- KSb3O4Cl2 (Amm2, #38): r2SCAN+rVV10 bulk modulus 54 GPa
- TlCaAsO4·6H2O (Pmn21): r2SCAN, static, by perturbation theory largest static d for like polarisations 1.87 pm/V, powder-averaged static d 1.04 pm/V
- VRh2 (Pnma, #62): r²SCAN phonon-limited resistivity at 300 K along the best direction in r2SCAN, with any correction for spin-orbit coupling 60.49 μΩ cm
- SrP2O6 (P21/c): r²SCAN density 3.19 g/cm³, energy above competing phases 7 meV/atom, cohesive energy 5.57 eV/atom [lab value: SrP2O6 (amorphous): density 3.15 g/cm³ (melt-quenched glass)]
- antiperovskite Ti3AlC: r²SCAN width of the hyperbolic range of photon energy 0.00 eV, chroma C* 5, lightness L* 78.8, redness a* -5, yellowness b* -2, least plasma energy over polarisations 3.13 eV
- wurtz-stannite Ag2CdGeS4: r2SCANh (remark: without LO-TO splitting) highest zone-center phonon 396 cm-1
- Cu2InAlO4 (P-3m1, #164): HSE06 magnetic moment 0.00 μB/atom
- ScCu4Si2 (P42/mnm, #136): r²SCAN formation energy -0.37 eV/atom
- Hf3AlN (Cmcm, #63): r2SCAN+rVV10, from the optical spectrum plasma energy of the free electrons 3.98 eV
- C2F6 (C2/m, #12): rev-vdW-DF2 density 2.25 g/cm³, energy above competing phases 61 meV/atom
- Sc2UO6 (P-31m, #162): r²SCAN calculated band gap 1.74 eV
- KLiTiF6 (P312, #149): at 0 K, r2SCAN largest clamped Pockels coefficient r 1.81 pm/V, largest clamped n³r over the permittivity along the field 0.85 pm/V, clamped n³r in the best direction 5.4 pm/V
- Mg2Zr5O12 (P-1, #2): r²SCAN bulk modulus 184 GPa
- La4CO3 (Cmmm, #65): r2SCAN+rVV10, with independent particles film's extinction coefficient k at 193 nm 1.05, film's refractive index n at 193 nm 2.35
- Y3NbO7 (C2221): r²SCAN electronic permittivity by r2SCAN 4.37
- Au2HgIn2Sn (R3m), (01-18) surface: r²SCAN surface energy 0.60 J/m2